Task: estimate the HSE06 hybrid DFT result for TiRu5Si4 [P4/mmm].
Answer: density of states within about 0.2 eV of the Fermi level 0.161 states/eV per atom